Calculated properties

| Formula | Symmetry | Method | Undoped conductivity σ divided by scattering time τ at 600 K [×10¹⁸ per Ω m s] | Undoped conductivity σ divided by scattering time τ at 900 K [×10¹⁸ per Ω m s] |
|---|---|---|---|---|
| monoclinic InGa2As3 (indium gallium arsenide) | #9 | HSE06 + spin-orbit coupling | 0.00042 | 0.015 |